Calculated properties

1. gas-phase AlHCl₂ + SiH₄ ligand-exchange product complex before dissociation into AlH₂Cl and SiH₃Cl, spin singlet: PBE0-D3(BJ)//ωB97X-D3(BJ) (remark: not checked against measurements) ΔH(298 K) relative to separated reactants 31.6 kJ mol⁻¹
2. intermediate formed when Mo(CH₂CHCH₂)₄ undergoes gas-phase ligand exchange with BH₃ to yield MoH(CH₂CHCH₂)₃ and BH₂CH₂CHCH₂, 2S+1 = 1, both reactant-side and product-side bonds present: PBE0-D3(BJ)//ωB97X-D3(BJ) (remark: not checked against measurements) ΔH(298 K) relative to separated reactants -91.9 kJ mol⁻¹